DFT results

[r2SCAN+rVV10] La2AgSb4 (P-4m2): ħω_p = 4.63 eV, √⟨v_F²⟩ = 7.59 ×10⁵ m/s, λ × ρ0 = 19.4 ×10⁻¹⁶ Ω m², lowest plasma frequency ωp = 1.80 eV, maximum Drude plasma frequency = 5.52 eV, resistivity scaling figure of merit ρλ for the best axis = 13.9 ×10⁻¹⁶ Ω m²
[r2SCAN] Ho3Rh9Sn3Si2 (P-62m): ħω_p = 2.41 eV, √⟨v_F²⟩ = 4.51 ×10⁵ m/s, λ × ρ0 = 42.1 ×10⁻¹⁶ Ω m², lowest plasma frequency ωp = 1.34 eV, maximum Drude plasma frequency = 3.71 eV, resistivity scaling figure of merit ρλ for the best axis = 18.7 ×10⁻¹⁶ Ω m²
[r2SCAN] Mn2CrSi (Fm-3m): ħω_p = 3.88 eV, √⟨v_F²⟩ = 2.83 ×10⁵ m/s, λ × ρ0 = 11.3 ×10⁻¹⁶ Ω m², transport spin polarization Pt = 0.0 %
[r2SCAN] CoPd2 (C2/m): ħω_p = 5.38 eV, √⟨v_F²⟩ = 4.76 ×10⁵ m/s, λ × ρ0 = 10.4 ×10⁻¹⁶ Ω m², lowest plasma frequency ωp = 4.62 eV, maximum Drude plasma frequency = 6.39 eV, resistivity scaling figure of merit ρλ for the best axis = 6.70 ×10⁻¹⁶ Ω m²